* Sc2CS in I-42d: LDA (remark: doubtful) me* 0.36 m₀
* Sc2S2Se in R-3m: r2SCAN+rVV10+SOC me* 0.83 m₀